Relaxed structures from a DFT study of Ni on Au's site at the 1/2⟨110⟩ 60° dislocation in Au (Fm-3m)

They can include metastable forms and reference structures, such as a clean host or a free molecule. Learned potentials proposed many of the starting structures, and made any amorphous part.

The defect in the dipole's cell (Au629Ni), relaxed in PBEsol with the first 426 atoms held:
630
Lattice="43.9403 0 -0.7218 1.2405 28.2963 0.7132 0 0 8.6613" pbc="T T T"
Au 20.598 1.246 -0.286
Au 27.482 3.318 -0.309
Au 32.586 3.256 -0.284
Au 22.343 3.484 -0.265
Au 42.462 10.467 -0.264
Au 44.093 12.923 -0.321
Au 37.706 3.279 -0.156
Au 29.203 5.614 -0.243
Au 34.266 5.583 -0.192
Au 24.117 5.735 -0.234
Au 30.933 7.942 -0.177
Au 25.957 8.037 -0.189
Au 40.888 8.031 -0.162
Au 41.219 1.049 -0.068
Au 39.33 5.637 -0.109
Au 35.922 7.942 -0.146
Au 42.842 3.41 -0.025
Au 19.93 20.302 0.224
Au 3.418 10.666 0.269
Au 1.867 8.208 0.388
Au 1.799 15.387 0.369
Au 20.11 27.293 0.397
Au 0.494 5.775 0.713
Au 44.384 24.811 0.692
Au 2.457 1.239 0.805
Au 4.097 3.591 0.917
Au 23.183 1.144 1.118
Au 7.662 1.351 1.085
Au 30.035 3.273 1.136
Au 18.012 1.334 1.193
Au 12.848 1.4 1.218
Au 35.143 3.259 1.212
Au 24.919 3.391 1.15
Au 19.751 3.582 1.217
Au 31.735 5.588 1.218
Au 26.666 5.664 1.198
Au 21.545 5.822 1.233
Au 5.761 5.899 1.224
Au 43.357 8.107 1.224
Au 40.011 10.398 1.245
Au 41.647 12.837 1.196
Au 43.294 15.285 1.17
Au 38.634 0.983 1.28
Au 9.334 3.659 1.262
Au 14.542 3.7 1.284
Au 36.798 5.597 1.295
Au 16.305 5.97 1.303
Au 33.429 7.931 1.283
Au 28.44 7.978 1.257
Au 38.409 7.977 1.301
Au 23.492 8.119 1.263
Au 18.646 8.322 1.307
Au 25.274 10.454 1.323
Au 43.805 1.14 1.448
Au 40.27 3.332 1.357
Au 41.872 5.698 1.374
Au 11.007 5.981 1.366
Au 9.122 8.33 1.445
Au 13.89 8.419 1.369
Au 20.42 10.669 1.357
Au 15.572 10.831 1.417
Au 22.11 13.006 1.426
Au 10.721 10.801 1.496
Au 12.356 13.234 1.533
Au 17.24 13.196 1.471
Au 18.917 15.545 1.533
Au 4.005 22.616 1.545
Au 2.067 27.171 1.468
Au 5.866 10.718 1.619
Au 7.485 13.149 1.627
Au 9.132 15.587 1.625
Au 14.023 15.634 1.564
Au 20.619 17.889 1.6
Au 10.79 18.008 1.618
Au 15.715 18.008 1.606
Au 7.477 20.34 1.625
Au 12.456 20.394 1.639
Au 9.081 22.722 1.625
Au 5.604 24.982 1.56
Au 7.237 27.334 1.633
Au 4.296 8.295 1.67
Au 4.246 15.476 1.737
Au 5.88 17.917 1.686
Au 2.531 20.204 1.712
Au 17.445 20.357 1.665
Au 14.144 22.739 1.703
Au 19.211 22.674 1.725
Au 10.732 25.063 1.705
Au 0.971 10.565 1.813
Au 2.598 13.026 1.765
Au 0.98 17.745 1.847
Au 20.953 24.951 1.775
Au 15.841 25.058 1.786
Au 22.688 27.201 1.808
Au 12.407 27.382 1.825
Au 17.54 27.356 1.858
Au 43.414 27.073 2.108
Au 1.488 3.501 2.22
Au 3.093 5.848 2.314
Au 5.052 1.319 2.366
Au 20.598 1.246 2.601
Au 10.262 1.38 2.627
Au 27.482 3.318 2.578
Au 32.586 3.256 2.603
Au 22.343 3.484 2.622
Au 6.723 3.623 2.591
Au 29.203 5.614 2.644
Au 42.462 10.467 2.623
Au 44.093 12.923 2.566
Au 44.024 20.101 2.555
Au 15.429 1.388 2.66
Au 37.706 3.279 2.731
Au 11.938 3.695 2.737
Au 17.148 3.66 2.698
Au 34.266 5.583 2.695
Au 24.117 5.735 2.653
Au 18.942 5.908 2.709
Au 30.933 7.942 2.711
Au 35.922 7.942 2.741
Au 25.957 8.037 2.698
Au 40.888 8.031 2.725
Au 21.054 8.219 2.725
Au 41.219 1.049 2.819
Au 39.33 5.637 2.779
Au 8.383 5.939 2.796
Au 13.651 5.997 2.784
Au 11.514 8.386 2.846
Au 16.263 8.397 2.781
Au 22.843 10.556 2.78
Au 17.998 10.77 2.828
Au 42.842 3.41 2.863
Au 13.146 10.839 2.897
Au 19.678 13.114 2.891
Au 14.798 13.238 2.943
Au 1.439 22.538 2.922
Au 3.031 24.902 2.941
Au 6.713 8.3 2.967
Au 8.297 10.752 2.992
Au 9.92 13.196 3.019
Au 11.576 15.624 3.033
Au 16.472 15.608 2.99
Au 18.173 17.963 3.049
Au 6.548 22.679 3.028
Au 4.653 27.264 2.984
Au 5.044 13.1 3.134
Au 6.69 15.538 3.118
Au 8.333 17.971 3.086
Au 13.252 18.023 3.052
Au 4.998 20.283 3.091
Au 19.93 20.302 3.111
Au 9.963 20.378 3.069
Au 14.952 20.387 3.098
Au 11.613 22.74 3.112
Au 8.168 25.039 3.072
Au 3.418 10.666 3.156
Au 3.428 17.845 3.199
Au 16.676 22.719 3.165
Au 18.393 25.019 3.232
Au 13.289 25.069 3.204
Au 9.827 27.364 3.191
Au 1.867 8.208 3.275
Au 1.799 15.387 3.256
Au 20.11 27.293 3.284
Au 14.975 27.384 3.3
Au 0.494 5.775 3.6
Au 44.384 24.811 3.579
Au 2.457 1.239 3.692
Au 4.097 3.591 3.804
Au 23.183 1.144 4.005
Au 7.662 1.351 3.972
Au 30.035 3.273 4.023
Au 24.919 3.391 4.037
Au 18.012 1.334 4.08
Au 12.848 1.4 4.105
Au 35.143 3.259 4.099
Au 19.751 3.582 4.104
Au 9.334 3.659 4.149
Au 31.735 5.588 4.105
Au 26.666 5.664 4.085
Au 21.545 5.822 4.12
Au 5.761 5.899 4.111
Au 28.44 7.978 4.144
Au 43.357 8.107 4.111
Au 40.011 10.398 4.132
Au 41.647 12.837 4.083
Au 43.294 15.285 4.057
Au 38.634 0.983 4.167
Au 40.27 3.332 4.244
Au 14.542 3.7 4.171
Au 36.798 5.597 4.182
Au 16.305 5.97 4.191
Au 33.429 7.931 4.17
Au 38.409 7.977 4.188
Au 23.492 8.119 4.15
Au 18.646 8.322 4.194
Au 25.274 10.454 4.21
Au 20.42 10.669 4.245
Au 43.805 1.14 4.335
Au 41.872 5.698 4.261
Au 11.007 5.981 4.253
Au 9.122 8.33 4.332
Au 13.89 8.419 4.257
Au 15.572 10.831 4.304
Au 22.11 13.006 4.313
Au 10.721 10.801 4.383
Au 12.356 13.234 4.42
Au 17.24 13.196 4.358
Au 18.917 15.545 4.42
Au 4.005 22.616 4.433
Au 5.604 24.982 4.447
Au 2.067 27.171 4.355
Au 5.866 10.718 4.506
Au 7.485 13.149 4.514
Au 9.132 15.587 4.512
Au 14.023 15.634 4.451
Au 20.619 17.889 4.487
Au 10.79 18.008 4.505
Au 15.715 18.008 4.493
Au 7.477 20.34 4.512
Au 12.456 20.394 4.526
Au 9.081 22.722 4.512
Au 7.237 27.334 4.52
Au 4.296 8.295 4.557
Au 4.246 15.476 4.624
Au 5.88 17.917 4.573
Au 2.531 20.204 4.599
Au 17.445 20.357 4.552
Au 14.144 22.739 4.59
Au 19.211 22.674 4.612
Au 10.732 25.063 4.592
Au 0.971 10.565 4.7
Au 2.598 13.026 4.652
Au 0.98 17.745 4.734
Au 20.953 24.951 4.662
Au 15.841 25.058 4.673
Au 22.688 27.201 4.695
Au 12.407 27.382 4.712
Au 17.54 27.356 4.746
Au 43.414 27.073 4.996
Au 1.488 3.501 5.107
Au 3.093 5.848 5.201
Au 5.052 1.319 5.253
Au 44.024 20.101 5.442
Au 20.598 1.246 5.488
Au 10.262 1.38 5.514
Au 15.429 1.388 5.547
Au 27.482 3.318 5.465
Au 32.586 3.256 5.49
Au 22.343 3.484 5.51
Au 6.723 3.623 5.478
Au 29.203 5.614 5.531
Au 24.117 5.735 5.54
Au 42.462 10.467 5.51
Au 44.093 12.923 5.453
Au 37.706 3.279 5.618
Au 11.938 3.695 5.624
Au 17.148 3.66 5.586
Au 34.266 5.583 5.582
Au 18.942 5.908 5.596
Au 30.933 7.942 5.598
Au 35.922 7.942 5.628
Au 25.957 8.037 5.586
Au 40.888 8.031 5.612
Au 21.054 8.219 5.612
Au 41.219 1.049 5.706
Au 39.33 5.637 5.666
Au 8.383 5.94 5.683
Au 13.651 5.997 5.671
Au 11.514 8.386 5.733
Au 16.263 8.397 5.668
Au 22.843 10.556 5.667
Au 17.998 10.77 5.715
Au 42.842 3.41 5.75
Au 13.145 10.839 5.784
Au 19.678 13.114 5.778
Au 14.798 13.238 5.83
Au 1.439 22.538 5.809
Au 3.031 24.902 5.828
Au 6.713 8.3 5.855
Au 8.297 10.752 5.879
Au 9.92 13.196 5.906
Au 11.576 15.624 5.92
Au 16.472 15.608 5.877
Au 13.252 18.023 5.939
Au 18.173 17.963 5.936
Au 6.548 22.679 5.916
Au 4.653 27.264 5.871
Au 3.418 10.666 6.043
Au 5.044 13.1 6.021
Au 6.69 15.538 6.005
Au 8.333 17.971 5.973
Au 4.998 20.283 5.978
Au 19.93 20.302 5.998
Au 9.963 20.378 5.956
Au 14.952 20.387 5.985
Au 11.613 22.74 5.999
Au 8.168 25.039 5.959
Au 1.799 15.387 6.143
Au 3.428 17.845 6.086
Au 16.676 22.719 6.052
Au 18.393 25.019 6.119
Au 13.289 25.069 6.091
Au 9.827 27.364 6.078
Au 1.867 8.208 6.162
Au 20.11 27.293 6.171
Au 14.975 27.384 6.187
Au 0.494 5.775 6.487
Au 44.384 24.811 6.466
Au 2.457 1.239 6.579
Au 4.097 3.591 6.692
Au 23.183 1.144 6.893
Au 7.662 1.351 6.859
Au 30.035 3.273 6.91
Au 24.919 3.391 6.925
Au 43.294 15.285 6.944
Au 18.012 1.334 6.968
Au 12.848 1.4 6.992
Au 35.143 3.259 6.987
Au 19.751 3.582 6.991
Au 9.334 3.659 7.037
Au 31.735 5.588 6.992
Au 26.666 5.664 6.973
Au 21.545 5.822 7.007
Au 5.761 5.899 6.998
Au 28.44 7.978 7.031
Au 23.492 8.119 7.038
Au 43.357 8.107 6.999
Au 40.011 10.398 7.019
Au 41.647 12.837 6.971
Au 38.634 0.983 7.053
Au 40.27 3.332 7.131
Au 14.542 3.7 7.058
Au 36.798 5.597 7.069
Au 41.872 5.698 7.149
Au 11.007 5.981 7.14
Au 16.305 5.97 7.078
Au 33.429 7.931 7.057
Au 38.409 7.977 7.075
Au 18.646 8.322 7.081
Au 13.89 8.419 7.144
Au 25.274 10.454 7.098
Au 20.42 10.669 7.131
Au 43.805 1.14 7.223
Au 9.122 8.33 7.219
Au 15.572 10.831 7.191
Au 22.11 13.006 7.2
Au 17.24 13.196 7.245
Au 2.067 27.171 7.242
Au 10.721 10.801 7.27
Au 12.356 13.234 7.307
Au 18.917 15.545 7.307
Au 14.023 15.634 7.338
Au 4.005 22.616 7.32
Au 5.604 24.982 7.334
Au 4.296 8.295 7.444
Au 5.866 10.718 7.393
Au 7.485 13.149 7.402
Au 9.132 15.587 7.399
Au 20.619 17.889 7.374
Au 10.79 18.008 7.392
Au 15.715 18.008 7.38
Au 7.477 20.34 7.399
Au 12.456 20.394 7.413
Au 17.445 20.357 7.439
Au 9.081 22.722 7.399
Au 7.237 27.334 7.407
Au 2.598 13.026 7.539
Au 4.246 15.476 7.511
Au 5.88 17.917 7.461
Au 2.531 20.204 7.486
Au 14.144 22.739 7.477
Au 19.211 22.674 7.499
Au 20.953 24.951 7.549
Au 10.732 25.063 7.479
Au 0.971 10.565 7.586
Au 0.98 17.745 7.621
Au 15.841 25.058 7.56
Au 22.688 27.201 7.582
Au 12.407 27.382 7.599
Au 17.54 27.356 7.633
Au 43.414 27.073 7.883
Au 1.488 3.502 7.994
Au 5.052 1.319 8.14
Au 3.093 5.848 8.088
Au 44.024 20.101 8.33
Au 10.262 1.38 8.401
Au 15.429 1.388 8.434
Au 6.723 3.623 8.365
Au 11.938 3.695 8.511
Au 17.148 3.66 8.472
Au 18.942 5.908 8.483
Au 21.054 8.219 8.499
Au 8.383 5.939 8.569
Au 13.651 5.997 8.558
Au 11.514 8.386 8.62
Au 16.263 8.397 8.555
Au 22.843 10.556 8.554
Au 17.998 10.77 8.602
Au 6.713 8.3 8.741
Au 13.146 10.839 8.671
Au 19.678 13.114 8.665
Au 14.798 13.238 8.717
Au 1.439 22.538 8.695
Au 3.031 24.902 8.715
Au 8.297 10.752 8.766
Au 9.92 13.196 8.793
Au 11.576 15.624 8.807
Au 16.472 15.608 8.764
Au 13.252 18.023 8.826
Au 18.173 17.963 8.823
Au 9.963 20.378 8.843
Au 6.548 22.679 8.802
Au 8.168 25.039 8.846
Au 4.653 27.264 8.757
Au 5.044 13.1 8.908
Au 6.69 15.538 8.892
Au 8.333 17.971 8.86
Au 4.998 20.283 8.865
Au 14.952 20.387 8.872
Au 11.613 22.74 8.886
Au 16.676 22.719 8.939
Au 3.428 17.845 8.973
Au 18.393 25.019 9.006
Au 13.289 25.069 8.977
Au 9.827 27.364 8.965
Au 14.975 27.384 9.074
Au 30.898 0.938 -0.379
Au 25.766 1.047 -0.359
Au 36.041 0.953 -0.277
Au 37.557 10.349 -0.157
Au 39.202 12.781 -0.185
Au 40.847 15.217 -0.199
Au 42.471 17.649 -0.217
Au 32.637 10.31 -0.127
Au 27.719 10.379 -0.126
Au 29.423 12.739 -0.066
Au 34.315 12.709 -0.105
Au 35.972 15.129 -0.087
Au 37.594 17.572 -0.057
Au 24.542 12.897 -0.036
Au 31.098 15.12 -0.018
Au 26.22 15.239 0.035
Au 32.743 17.548 0.011
Au 34.306 19.957 0.042
Au 39.162 20.023 -0.027
Au 21.355 15.453 0.075
Au 27.911 17.588 0.098
Au 23.058 17.794 0.145
Au 29.735 19.955 0.096
Au 32.185 22.22 0.091
Au 37.485 22.382 0.13
Au 24.869 20.129 0.196
Au 26.914 22.435 0.214
Au 33.903 24.601 0.187
Au 28.719 24.676 0.225
Au 21.756 22.603 0.271
Au 39.143 24.697 0.322
Au 23.526 24.86 0.303
Au 30.45 26.927 0.263
Au 35.595 26.932 0.291
Au 25.274 27.099 0.324
Au 40.816 26.998 0.545
Au 42.773 22.468 0.584
Au 33.463 0.938 1.093
Au 28.338 0.973 1.065
Au 30.176 10.328 1.317
Au 35.098 10.317 1.307
Au 36.758 12.736 1.305
Au 38.407 15.172 1.306
Au 40.022 17.604 1.319
Au 41.588 20.024 1.274
Au 31.869 12.706 1.36
Au 26.978 12.8 1.392
Au 33.532 15.114 1.389
Au 35.162 17.538 1.428
Au 28.654 15.147 1.455
Au 23.788 15.345 1.5
Au 30.322 17.501 1.513
Au 32.022 19.875 1.541
Au 36.737 19.994 1.479
Au 25.485 17.686 1.569
Au 27.301 20.027 1.6
Au 34.846 22.332 1.561
Au 29.543 22.35 1.619
Au 31.33 24.589 1.628
Au 22.41 20.222 1.66
Au 40.104 22.417 1.687
Au 24.321 22.517 1.692
Au 36.522 24.655 1.657
Au 26.115 24.761 1.71
Au 33.017 26.912 1.702
Au 27.864 27.002 1.731
Au 38.2 26.965 1.828
Au 41.769 24.725 1.99
Au 30.897 0.938 2.508
Au 25.765 1.047 2.527
Au 36.041 0.953 2.61
Au 37.556 10.349 2.73
Au 39.202 12.78 2.701
Au 40.847 15.216 2.688
Au 42.47 17.649 2.67
Au 32.637 10.307 2.759
Au 27.719 10.377 2.761
Au 29.421 12.729 2.822
Au 34.314 12.709 2.781
Au 35.967 15.134 2.797
Au 37.584 17.576 2.828
Au 24.542 12.896 2.851
Au 31.094 15.091 2.873
Au 26.219 15.236 2.924
Au 32.748 17.477 2.923
Au 39.157 20.022 2.86
Au 21.356 15.454 2.962
Au 27.901 17.58 2.987
Au 23.059 17.795 3.033
Au 29.667 19.932 3.025
Au 34.375 19.932 2.975
Au 32.202 22.299 3.024
Au 37.477 22.375 3.016
Au 24.873 20.128 3.085
Au 26.914 22.426 3.1
Au 33.916 24.611 3.071
Au 28.723 24.669 3.109
Au 21.756 22.602 3.158
Au 39.138 24.693 3.209
Au 23.525 24.86 3.19
Au 30.449 26.924 3.151
Au 35.598 26.933 3.177
Au 25.273 27.099 3.211
Au 40.814 26.997 3.432
Au 42.772 22.467 3.471
Au 33.462 0.937 3.98
Au 28.337 0.972 3.952
Au 30.175 10.326 4.205
Au 35.099 10.316 4.194
Au 36.758 12.737 4.19
Au 38.405 15.172 4.19
Au 40.02 17.604 4.203
Au 41.586 20.023 4.161
Au 31.869 12.698 4.25
Au 26.978 12.8 4.28
Au 28.654 15.147 4.346
Au 33.533 15.1 4.291
Au 35.164 17.528 4.331
Au 23.789 15.346 4.388
Au 30.322 17.5 4.401
Au 36.741 19.993 4.393
Au 25.487 17.687 4.459
Au 32.02 19.878 4.46
Au 27.306 20.031 4.514
Au 22.411 20.222 4.547
Au 34.845 22.331 4.452
Au 29.536 22.353 4.502
Au 31.332 24.583 4.533
Au 36.521 24.654 4.545
Au 40.105 22.417 4.572
Au 24.321 22.518 4.578
Au 26.116 24.762 4.593
Au 33.015 26.911 4.589
Au 27.863 27.003 4.615
Au 38.199 26.964 4.714
Au 41.77 24.725 4.876
Au 30.898 0.938 5.395
Au 25.765 1.047 5.414
Au 36.041 0.953 5.496
Au 32.637 10.307 5.648
Au 37.557 10.349 5.617
Au 27.719 10.378 5.649
Au 39.201 12.78 5.588
Au 40.846 15.216 5.574
Au 42.47 17.649 5.555
Au 29.422 12.735 5.711
Au 34.315 12.705 5.67
Au 24.543 12.897 5.739
Au 35.972 15.127 5.685
Au 37.594 17.571 5.714
Au 39.163 20.022 5.749
Au 31.097 15.11 5.764
Au 26.221 15.24 5.812
Au 21.356 15.454 5.849
Au 32.744 17.529 5.832
Au 27.914 17.592 5.878
Au 23.059 17.795 5.92
Au 34.312 19.956 5.908
Au 37.484 22.381 5.902
Au 29.74 19.965 5.952
Au 24.871 20.13 5.972
Au 32.178 22.217 5.955
Au 26.912 22.436 5.989
Au 21.756 22.603 6.045
Au 33.902 24.601 5.954
Au 28.718 24.678 5.994
Au 30.45 26.926 6.037
Au 39.142 24.696 6.095
Au 23.526 24.86 6.076
Au 35.595 26.932 6.063
Au 25.273 27.099 6.098
Au 40.815 26.998 6.319
Au 42.773 22.467 6.358
Au 28.338 0.972 6.839
Au 33.463 0.937 6.867
Au 41.588 20.024 7.049
Au 30.176 10.329 7.092
Au 35.099 10.316 7.082
Au 31.869 12.707 7.137
Au 36.759 12.735 7.079
Au 38.407 15.172 7.079
Au 40.024 17.603 7.092
Au 26.98 12.805 7.167
Au 33.535 15.112 7.172
Au 28.661 15.166 7.231
Au 35.18 17.524 7.209
Au 23.788 15.346 7.275
Au 30.347 17.556 7.287
Au 25.487 17.688 7.344
Ni 32.026 19.856 7.331
Au 36.741 19.994 7.267
Au 34.867 22.356 7.336
Au 27.304 20.031 7.387
Au 22.411 20.222 7.434
Au 29.536 22.377 7.393
Au 31.339 24.591 7.411
Au 36.525 24.663 7.433
Au 40.107 22.419 7.46
Au 24.32 22.519 7.466
Au 26.115 24.764 7.482
Au 33.02 26.911 7.477
Au 27.863 27.005 7.503
Au 38.2 26.966 7.602
Au 41.771 24.726 7.763
